First-principles data

Within PET-MAD, anharmonic (SCPH), on a structure that the potential relaxed and DFT didn't, BaCuFTe (No. 129) (temperature: 300) is found to have a lowest static frequency in the superlattice at 300 K by SCPH in a learned potential of 14 cm⁻¹, a static frequency of the softest mode that doubles the cell at 300 K by SCPH in a learned potential of 14 cm⁻¹, an anharmonicity σ, with zero-point motion, at 300 K by SCPH in a learned potential of 0.37, a vibrational free energy at 300 K by SCPH in a learned potential of -49.3 meV per atom, a temperature from which it is stable by SCPH in a learned potential of 0.0 K and an anharmonicity σ, without zero-point motion, at 300 K by SCPH in a learned potential of 0.37. Within r²SCAN+rVV10, Ba12CuPd5 (No. 12) is found to have a formation energy of -0.3 eV/atom. CuZn2GaS4 (I-42m) was studied in r²SCAN, of the electrons alone, at long wavelengths, where its birefringence equals 0.027 and its refractive index equals 2.508. Al4CO4 (No. 36) was studied in HSE06, where its net magnetic moment equals 0.0 μB/atom. Within r²SCAN+U, CaCuMg30O32 (P4/mmm) is found to have a volume of 9 Å³/atom. Within r²SCAN+rVV10, ThZnGe2 (I4/mmm) is found to have a density of 8.82 g/cm³, an energy above competing phases of -41 meV/atom, a cohesive energy of 4.61 eV/atom and a states at Fermi level of 0.13 per eV per atom. Within strained cells' stresses (r²SCAN+rVV10), K2PtS2 (No. 71) (temperature: 600, bands: hse06, carriers: electrons, doping: 19) is found to have a longitudinal modulus, as AMSET was given it of 74 GPa. CaCd2S3 (No. 44) was studied in HSE06, where its calculated band gap equals 3.0 eV. Within Meep, on r²SCAN+rVV10, Bi16Se3 (No. 166) is found to have a wire-grid extinction ratio at 248 nm of 14.4 dB and a wire-grid transmittance at 248 nm of 41 %. Within HSE06, GaO4TlZn (No. 160) is found to have a lattice thermal conductivity in its best direction at 300 K by the Boltzmann equation in HSE06 of 15.31 W/(m K). Within r²SCAN+rVV10, N2Sr (No. 139) is found to have a volume of 15 Å³/atom. Within BSE on r²SCAN, AlDyO3 perovskite is found to have a linear dichroism of the O K edge of 1.35 Mb and a depth of the O K edge's first peak under the conduction band by the Bethe-Salpeter equation of 0.6 eV. Within r²SCAN, Reuss's bound at 300 K, N5Ta4 (No. 87) is found to have a Reuss bulk modulus at 300 K by r2SCAN of 300.1 GPa. The (201) surface of HfTaC (Pnma) was studied in r2SCAN, where its surface energy equals 2.7 J/m2. In2MgS2Se2(0001) (No. 166) was studied in r²SCAN+rVV10, where its surface energy equals 0.1 J/m2. TiSnSi (C2/c) was studied in PBEsol, where its density equals 6.27 g/cm³, its energy above competing phases equals 254 meV/atom and its states at Fermi level equals 0.41 per eV per atom. Within r²SCAN+U, Ba3Cu4O20SrY8 (No. 6) is found to have a bulk modulus of 134 GPa. Within Boltzmann equation in r²SCAN+rVV10, AgSbTe (No. 12) is found to have a mean width of the phonons, as a share of their frequency, at 300 K by the Boltzmann equation in r2SCAN of 23.30 %. The (11-23) surface of Ti3ON (R3c) was studied in r2SCAN, where its surface energy equals 2.0 J/m2. AlO6V2 (No. 4) was studied in r²SCAN+U (remark: the magnetic order is undecided), where its largest atomic moment equals 0.79 μB, its magnetisation equals 0.14 T and its lead of parallel spins over the best other order equals 0.0 meV per magnetic atom. Within r2SCAN, BBe2Co3 (No. 65) is found to have a density of 7.06 g/cm³, an energy above competing phases of 33 meV/atom, a cohesive energy of 4.88 eV/atom and a states at Fermi level of 0.49 per eV per atom. Cu3ScSe3(11-23) (No. 148) was studied in r2SCAN, where its surface energy equals 0.3 J/m2. Within Boltzmann equation in r²SCAN, half-Heusler NiSnTh is found to have a share of the lattice thermal conductivity that is tunnelling between modes at 300 K by the Boltzmann equation in r2SCAN of 1.76 %, a ratio of the best direction's lattice thermal conductivity to the worst's at 300 K by the Boltzmann equation in r2SCAN of 1.00, a lattice thermal conductivity in its worst direction at 300 K by the Boltzmann equation in r2SCAN of 6.58 W/(m K), a mean width of the phonons, as a share of their frequency, at 300 K by the Boltzmann equation in r2SCAN of 1.20 % and a mean lattice thermal conductivity in r2SCAN at 300 K of 6.6 W/(m K). ilmenite KO3Sb was studied in r2SCAN, where its lattice thermal conductivity in r2SCAN with dispersion forces at 300 K in the best direction equals 8.13 W/(m K). AgCrF6 (No. 2) was studied in HSE06, where its calculated band gap equals 2.4 eV. Within r2SCAN, K4Nb15O24 (C2/m) is found to have a volume of 13 Å³/atom. Al2GaTi (No. 123) was studied in r2SCAN, where its shear modulus equals 67 GPa and its Young's modulus equals 168 GPa. Ag4Zn3(107) (No. 139) was studied in r2SCAN, where its surface energy equals 0.9 J/m2. La3Al2 (Imm2) was studied in r2SCAN, where its formation energy equals -0.4 eV/atom. Within an optimally tuned hybrid (PBE-based), chalcopyrite ZnGeP2 (I-42d) is found to have a tuned share of exact exchange at short range of 21.5 % and a spread of the Wannier function that it's tuned on of 3.05 Å². Within AMSET without the carriers' screening of phonons (r²SCAN's bands fitted to HSE06's, with spin-orbit coupling), OSZn2 (No. 122) is found to have a share of polar phonons in the pure crystal's scattering of holes at 900 K of 94 %, a ratio of the best axis's peak power factor with holes at 900 K by AMSET to the worst axis's at that doping of 1.4, a peak power factor with holes at 900 K by AMSET along the best axis of 8.6 μW/(cm K²), a conductivity with 10¹⁹ holes per cm³ at 900 K by AMSET of 2 S/cm and a mobility with 10¹⁹ holes per cm³ at 900 K by AMSET of 1 cm²/(V s). Mg3ZnSe4 (P-43m) was studied in r2SCAN, where its density equals 3.72 g/cm³, its energy above competing phases equals 15 meV/atom and its cohesive energy equals 3.39 eV/atom.